Simulation summary

Calculations on the (C(O) + Cl(O)) complex in alpha-Al₂O₃ (charge 0, spin 1/2, about C1 symmetry, nucleus: Al with 5 O at 1.89 to 2.06 Å and 1 C at 1.91 Å, 1.91 Å from the atom with the most spin) with DD-PBE0 on HSE06 geometries yield a ²⁷Al quadrupolar coupling constant of -14.1 MHz and an atomic spin population (Voronoi partitioning) of 0.015 electrons.

With DD-PBE0 on HSE06 geometries, we obtain for a Pd(Al) center in wurtzite AlN (P6₃mc) (charge -1, spin 1, about Cs symmetry, nucleus: Al with 4 N at 1.81 to 1.90 Å, 3.16 Å from the atom with the most spin, mean of 2 alike) a ²⁷Al quadrupolar coupling constant of -5.92 MHz and an atomic spin population (Voronoi partitioning) of -0.001 electrons.